Simulation summary

r2SCAN gives TiNiPd (C2/m) an elastic stiffness C44 of 90.6 GPa, an elastic stiffness C55 of 59.0 GPa, an elastic stiffness C66 of 64.1 GPa, an elastic stiffness C15 of -13.4 GPa, an elastic stiffness C25 of -8.0 GPa and an elastic stiffness C35 of 17.4 GPa.

r2SCAN+U predicts that SrMo2(PO4)3 (P-1) has an elastic stiffness C45 of -0.2 GPa, an elastic stiffness C46 of 3.4 GPa and an elastic stiffness C56 of 8.4 GPa.

r2SCAN+rVV10 predicts that triclinic C18H18N4O8S2Zn (P-1, No. 2) has an elastic stiffness C11 of 35.1 GPa, an elastic stiffness C12 of 9.8 GPa, an elastic stiffness C13 of 22.2 GPa, an elastic stiffness C22 of 29.0 GPa, an elastic stiffness C23 of 19.0 GPa and an elastic stiffness C33 of 126 GPa.

r2SCAN gives hexagonal Au2Ga2MgZr (P-6m2, No. 187) an elastic stiffness C11 of 213 GPa, an elastic stiffness C12 of 93.5 GPa, an elastic stiffness C13 of 58.7 GPa, an elastic stiffness C33 of 137 GPa and an elastic stiffness C44 of 22.7 GPa.

r2SCAN+rVV10 predicts that BaSr2SnSe4 (Imma) has an elastic stiffness C11 of 80.7 GPa, an elastic stiffness C12 of 44.2 GPa, an elastic stiffness C13 of 14.7 GPa, an elastic stiffness C22 of 81.2 GPa, an elastic stiffness C23 of 14.8 GPa and an elastic stiffness C33 of 111 GPa.

r2SCAN gives monoclinic Ag2MgP2S6 (C2/c, No. 15) an elastic stiffness C46 of -0.2 GPa.

r2SCAN predicts that trigonal Ga2Ir2MgSc (P-3m1, No. 164) has an elastic stiffness C11 of 285 GPa, an elastic stiffness C12 of 126 GPa, an elastic stiffness C13 of 78.8 GPa, an elastic stiffness C33 of 107 GPa, an elastic stiffness C44 of 70.1 GPa and an elastic stiffness C14 of 31.9 GPa.

r2SCAN predicts that LaYO2Se (P21/m) has an elastic stiffness C46 of -9.1 GPa.

r2SCAN predicts that Y3BiO7 (Cmcm) has an elastic stiffness C11 of 251 GPa, an elastic stiffness C12 of 91.1 GPa, an elastic stiffness C13 of 109 GPa, an elastic stiffness C22 of 280 GPa, an elastic stiffness C23 of 107 GPa and an elastic stiffness C33 of 271 GPa.

r2SCAN predicts that orthorhombic CuGeTa (Pnma, No. 62) has an elastic stiffness C11 of 293 GPa, an elastic stiffness C12 of 152 GPa, an elastic stiffness C13 of 107 GPa, an elastic stiffness C22 of 293 GPa, an elastic stiffness C23 of 153 GPa and an elastic stiffness C33 of 276 GPa.

r2SCAN+rVV10 predicts that monoclinic Ag2CeK2Se4 (C2/m, No. 12) has an elastic stiffness C11 of 71.4 GPa, an elastic stiffness C12 of 19.4 GPa, an elastic stiffness C13 of 21.5 GPa, an elastic stiffness C22 of 74.4 GPa, an elastic stiffness C23 of 21.2 GPa and an elastic stiffness C33 of 52.6 GPa.

r2SCAN gives orthorhombic AlCuGaTa (Pmmm, No. 47) an elastic stiffness C44 of 109 GPa, an elastic stiffness C55 of 88.4 GPa and an elastic stiffness C66 of 103 GPa.

r2SCAN gives tetragonal CdGe2Tb2 (P4/mbm, No. 127) an elastic stiffness C11 of 121 GPa, an elastic stiffness C12 of 56.8 GPa, an elastic stiffness C13 of 60.6 GPa, an elastic stiffness C33 of 137 GPa, an elastic stiffness C44 of 76.8 GPa and an elastic stiffness C66 of 60.9 GPa.

r2SCAN+rVV10 predicts that orthorhombic ZnTe (zinc telluride) (Cmcm, No. 63) has an elastic stiffness C44 of 17.5 GPa, an elastic stiffness C55 of 31.9 GPa and an elastic stiffness C66 of 29.1 GPa.

r2SCAN gives hexagonal Fe3ScSi2 (P6/mmm, No. 191) an elastic stiffness C11 of 295 GPa, an elastic stiffness C12 of 78.1 GPa, an elastic stiffness C13 of 65.4 GPa, an elastic stiffness C33 of 356 GPa and an elastic stiffness C44 of 89.3 GPa.

r2SCAN gives tetragonal As2CaCoFe (I-4m2, No. 119) an elastic stiffness C11 of 145 GPa, an elastic stiffness C12 of 36.5 GPa, an elastic stiffness C13 of 48.0 GPa, an elastic stiffness C33 of 59.1 GPa, an elastic stiffness C44 of 24.0 GPa and an elastic stiffness C66 of 45.3 GPa.

r2SCAN gives monoclinic CoFeSn2 (P2/m, No. 10) an elastic stiffness C46 of 1.1 GPa.

r2SCAN gives monoclinic Ag3LaP2S8 (C2/c, No. 15) an elastic stiffness C46 of -6.2 GPa.

r2SCAN+U gives monoclinic As2CaO8V (C2/m, No. 12) an elastic stiffness C44 of 65.9 GPa, an elastic stiffness C55 of 51.5 GPa, an elastic stiffness C66 of 47.5 GPa, an elastic stiffness C15 of -27.3 GPa, an elastic stiffness C25 of -15.2 GPa and an elastic stiffness C35 of -6.6 GPa.

r2SCAN gives monoclinic Ba5Sn4 (C2/m, No. 12) an elastic stiffness C46 of -0.8 GPa.

r2SCAN predicts that Sn2B2O5 (P1) has an elastic stiffness C11 of 95.4 GPa, an elastic stiffness C12 of 34.0 GPa, an elastic stiffness C13 of 25.5 GPa, an elastic stiffness C22 of 104 GPa, an elastic stiffness C23 of 27.5 GPa and an elastic stiffness C33 of 117 GPa.

r2SCAN gives Nb4WRh (P2/m) an elastic stiffness C46 of -1.0 GPa.

r2SCAN predicts that In2AlCrSe6 (C2/c) has an elastic stiffness C11 of 85.7 GPa, an elastic stiffness C12 of 35.1 GPa, an elastic stiffness C13 of 36.0 GPa, an elastic stiffness C22 of 114 GPa, an elastic stiffness C23 of 45.4 GPa and an elastic stiffness C33 of 107 GPa.

r2SCAN gives tetragonal BaGaGeZn2 (I4mm, No. 107) an elastic stiffness C11 of 102 GPa, an elastic stiffness C12 of 28.5 GPa, an elastic stiffness C13 of 40.5 GPa, an elastic stiffness C33 of 88.2 GPa, an elastic stiffness C44 of 52.1 GPa and an elastic stiffness C66 of 36.3 GPa.